1. substrate-free ZrO₂ film 3 cation layers thick, cut parallel to the (111) plane of the non-polar Pbcn crystal, Miller indices referred to a 5.0 × 5.6 × 5.2 Å cell, clean surface: one-shot HSE06 on r2SCAN+rVV10 orbitals and geometries (remark: not checked against measurements) total energy of the corresponding bulk phase relative to the bulk m-phase (P21/c) 108.6 meV per cation
2. t-HfO₂ (112) slab in vacuum (P42/nmc, 8 cation layers), Miller indices refer to a 3.6 × 3.6 × 5.2 Å cell, 2×1 supercell, clean surfaces: r2SCAN on r2SCAN+rVV10 geometries (remark: not checked against measurements) total energy of the corresponding bulk phase relative to the bulk m-phase (P21/c) 147.5 meV per cation
3. a free-standing (101) film of 8 cation layers cut from polar orthorhombic (Pca21) Hf0.5Zr0.5O2, polar axis c, Hf and Zr in alternate planes, 1×2 cell, with 1 × (F⁻ added on the positive face and O replaced by F on the negative face) per 74 Å² cell: r2SCAN+rVV10 (remark: not checked against measurements) total energy of the corresponding bulk phase relative to the bulk m-phase (P21/c) 38.7 meV per cation, vacuum-level shift on going from the negatively to the positively polarised face -0.55 eV, ionisation potential shift relative to the clean slab (measured from the bulk valence band maximum, averaged over the two faces) 0.72 eV